Computed values

V3WSi2C6 (space group P3m1), on the lattice of Nb3WSi2C6 | r2SCAN meta-GGA | D(E) averaged from about 0.4 eV below to about 0.4 eV above E_F: 0.552 states/eV per atom
OsPt4Ni3 (space group I4/mmm) | r2SCAN+rVV10 | ΔE_f: 0.01 eV atom⁻¹
Ni3AgCu2Al2 (space group R3m) | MACE-MPA-0 (machine-learned potential) | ΔE_f: -0.19 eV atom⁻¹
Zr2TiWS8 (space group P-3m1) | rev-vdW-DF2 | D(E) averaged from about 0.4 eV below to about 0.4 eV above E_F: 0.279 states/eV per atom
Rb2Li2ZrS4 (space group C222) | DFT (PBEsol) | mass density: 2.833 g cm⁻³ | mean NN distance: 2.660 Å | cell parameter a: 6.015 Å | cell parameter along the b axis: 13.15 Å | unit-cell edge length c: 5.991 Å | ⟨d⟩ from the S site to its 3 NNs: 2.465 Å
HfWMn4 (space group F-43m) | PBEsol+DMFT | calculated electronic band gap: 0.00 eV
Co3CuAl3 (space group R3m) | DFT (PBEsol) (remark: doubtful) | ΔE_f: -0.06 eV atom⁻¹
Ag3Cu2NiIn2 (space group R3m), at 20 GPa | DFT (PBEsol) | D(E) averaged from about 0.2 eV below to about 0.2 eV above E_F: 0.278 states/eV per atom
1T-PdSe2 (space group P-3m1), +2.4% shear strain between [0001] and [1-100] | HSE06 hybrid DFT | calculated electronic band gap: 0.00 eV [measured: unstrained PdSe2 (Pbca): band gap 0.4 eV (thermal gap)]
FeMoO4Cl (space group P4/nmm) | r2SCAN+rVV10 | calculated minimum vertical band gap: 1.946 eV
ZnHg4Se2Te3 (space group I-4m2) | r2SCAN meta-GGA | volume: 31.7 Å^3/atom
pyrite-type GeN2, -3% uniaxial strain along [111], other dimensions held | HSE06 hybrid DFT | calculated electronic band gap: 4.31 eV
BaCuTeO6 (space group P-31c) | PBEsol+DMFT | largest persistent d-electron local moment in the paramagnet: 0.241 μ_B | largest equal-time local magnetic moment of any d shell: 0.976 μ_B | quasiparticle mass enhancement: 1.250
CaAg6Sn2 (space group P4/mmm) | DFT (PBEsol) | ΔE_f: -0.15 eV atom⁻¹
ordered NbVS2.5Se1.5 (space group P3m1), at 3 GPa | r2SCAN+D3(BJ) | cell parameter a: 3.333 Å | unit-cell edge length c: 22.71 Å | mass density: 5.206 g cm⁻³ | mean NN distance: 2.434 Å | ⟨d⟩ from the V site to its 6 NNs: 2.389 Å
NiAgPd2In2 (space group P3m1), +2% biaxial strain in the (11-20) plane | PET-MAD-S 1.6 (machine-learned potential) | E(ε) − E(0): 6.935 meV per atom | mean in-plane stress σ_∥ (positive = tensile): 3.239 GPa